DFT results

a-SiO2 with a Zn3Pt metal gate; r²SCAN with HSE06 band edges (remark: a learned potential made the glass; doubtful); barrier height ΦBp 5.309 eV
crystalline CdW on amorphous ZrO2 with 7 O/nm² between them; r2SCAN (remark: a learned potential made the glass; this method failed its lab check); effective work function (EWF) 4.400 eV
BeSiN2 (010) [Pna21] on top of BaSi2O5 (100) [Pnma]; r²SCAN+rVV10 with HSE06 band edges; valence band offset (BeSiN2 relative to BaSi2O5) 2.46 eV; conduction band offset (BeSiN2 relative to BaSi2O5) 2.28 eV
(010)-oriented TiSi contact on (110)-oriented silicon, with selenium substituted for silicon at the interface, 1.59×10¹⁴/cm²; r2SCAN (remark: an idealized interface; this method failed its lab check); Schottky barrier height for electrons, φBn 0.21 eV; Schottky barrier height for holes 0.57 eV
Ge2Sb2Te5 (0001) [P-3m1]/SrZn2As2 (0001) [P-3m1] stack; r²SCAN+rVV10; work per unit area to separate the interface into two free surfaces 0.49 J/m2; minimum distance across the interface d_min 2.84 Å; interface dipole potential step ΔV -0.58 eV
LaSn3 (111) [Pm-3m]/InSe (0001) [R3m] stack; r²SCAN+rVV10; minimum distance across the interface d_min 3.22 Å; interface dipole potential step ΔV -0.54 eV
InP3/SiGe (001) interface; r2SCAN; interface energy 0.41 J/m2
ZrSi/BeTe (110) interface; r2SCAN; interface energy 0.22 J/m2